Calculated properties

Q: What does DFT (r2SCAN) give for ordered ZnSe0.75Te0.25 (P3m1)?
A: The directionally averaged hole effective mass (harmonic mean) is 0.312 mₑ, the shear modulus (VRH average) is 27.92 GPa, the Hill-averaged Young's modulus is 72.50 GPa, the C11 is 99.23 GPa and the C12 is 44.25 GPa.

Q: What does DFT-PBE give for Zn2SnGeO6 (R3) (-0.75% biaxial strain in the (10-10) plane) (remark: doubtful)?
A: The directionally averaged hole effective mass (harmonic mean) is 2.969 mₑ.

Task: estimate the PBE+D3(BJ)+SOC result for rock-salt CsBr (remark: doubtful).
Answer: directionally averaged hole effective mass (harmonic mean) 1.524 mₑ

Q: What does DFT-PBE give for Sr2PtSO6 (I4/m)?
A: The directionally averaged hole effective mass (harmonic mean) is 1.770 mₑ, the shear modulus (VRH average) is 42.61 GPa, the Hill-averaged Young's modulus is 114.9 GPa, the C11 is 238.3 GPa and the C12 is 87.49 GPa.